| Formula | Space group | System | Theory | Remark | Result | experiment |
|---|---|---|---|---|---|---|
| rhombohedral Li2TaNbO6 | R3 | neutral Li_Nb, supercell of 40 atoms | vdW-DF-C09 | - | calculated largest energy gap near the Fermi level 3.217 eV; calculated energy gap between occupied and unoccupied states 0.000 eV | - |
| monoclinic Na2Cu2TeO6 | C2/m | - | PBEsol0 | - | calculated largest energy gap near the Fermi level 4.466 eV; calculated energy gap between occupied and unoccupied states 4.466 eV; maximum spin magnetic moment on a single atom 0.728 μB | - |
| GaAl4Sb5 | R3m | - | PBEsol | - | calculated largest energy gap near the Fermi level 0.629 eV; calculated energy gap between occupied and unoccupied states 0.629 eV | Al0.8Ga0.2Sb (alloy, F-43m): band gap = 1.49 eV (300 K, cast ingot, p-type 8.6e17 to 2.8e18 cm-3, optical) |
| tetragonal GeSiO4 | P-42_1m | neutral V_Si, supercell of 24 atoms | PBEsol+D3(BJ) | doubtful: the moment doesn't fit the electron count, so bands are partly filled on this k-mesh | calculated largest energy gap near the Fermi level 2.968 eV; calculated energy gap between occupied and unoccupied states 0.000 eV | - |
| monoclinic MgCd2ZnO4 | Pm | - | HSE06@PBE | - | calculated largest energy gap near the Fermi level 1.990 eV; calculated energy gap between occupied and unoccupied states 1.990 eV | - |
| monoclinic WO3 | P2_1/c | - | HSE06 | - | calculated largest energy gap near the Fermi level 2.701 eV; calculated energy gap between occupied and unoccupied states 2.701 eV | WO3 (phase not stated): band gap = 2.7 eV (indirect, approximate) |
| monoclinic In4AlAsP4 | Cm | neutral Li_i, supercell of 30 atoms | LDA | - | calculated largest energy gap near the Fermi level 0.436 eV; calculated energy gap between occupied and unoccupied states 0.000 eV | - |
| monoclinic ZrTi3O8 | Cm | neutral V_O (site 2 of 8), supercell of 36 atoms | PBE | - | calculated largest energy gap near the Fermi level 2.085 eV; calculated energy gap between occupied and unoccupied states 0.000 eV | - |
| tetragonal LiAlO2 | P4_12_12 | Na_Li, sublattice concentration 1/8 | r2SCAN+D3(BJ) | - | calculated largest energy gap near the Fermi level 5.236 eV; calculated energy gap between occupied and unoccupied states 5.236 eV | - |
| tetragonal Ge5SiN8 | I-4 | - | r2SCAN | - | calculated largest energy gap near the Fermi level 2.713 eV; calculated energy gap between occupied and unoccupied states 2.713 eV | - |
| T2-MgAl2C2 | - | neutral C_Al, supercell of 30 atoms | HSE06 | - | calculated largest energy gap near the Fermi level 1.456 eV; calculated energy gap between occupied and unoccupied states 0.000 eV | - |
| tetragonal InGa2N3 | I-4m2 | - | HSE06@PBE | - | calculated largest energy gap near the Fermi level 1.787 eV; calculated energy gap between occupied and unoccupied states 1.787 eV | - |